DFT results

1. bcc Mo(100) on rhombohedral Ni3Se2(10-11): r2SCAN+rVV10 W_sep 3.09 J m⁻², shortest interfacial contact distance 2.39 Å, Φ(Mo) − Φ(Ni3Se2) -0.529 eV
2. orthorhombic Ag2SO4(001) on palmierite-type Ba3V2O8(0001): r2SCAN+rVV10 W_sep 0.483 J m⁻², shortest interfacial contact distance 2.82 Å, interfacial dipole energy 1.13 eV
3. cubic V3Sb(111) on trigonal Hf2N2S(0001): r2SCAN+rVV10 (remark: this method failed a lab check: work of separation) W_sep 2.63 J m⁻²
4. P4/mbm V3B2(100) on C2/m Ga2O3(100): r2SCAN+rVV10 (remark: this method failed a lab check: work of separation) W_sep 2.65 J m⁻²
5. NiAl(110) coating on YF3(111): r2SCAN+rVV10 (remark: this method failed a lab check: a work of adhesion's change between two substrates) W_sep 0.590 J m⁻², adhesion energy W_ad (capped at twice the metal's surface energy) 0.589 J m⁻², wetting angle 135 °
6. cubic PbSe(110) on γ-Sr2GeSe4(100): r2SCAN+rVV10 W_sep 0.613 J m⁻², shortest interfacial contact distance 3.00 Å, interfacial dipole energy 0.971 eV
7. InBr3 in bilayer form: r2SCAN+rVV10 work of separation W_sep 0.177 J m⁻², shear-mode force constant per unit area 8.90 GPa/nm, van der Waals gap (nucleus to nucleus) 3.21 Å
8. monoclinic NbTe2(20-1) on cubic Fe(110): r2SCAN+rVV10 W_sep 1.75 J m⁻², shortest interfacial contact distance 2.53 Å, Φ(NbTe2) − Φ(Fe) 0.0444 eV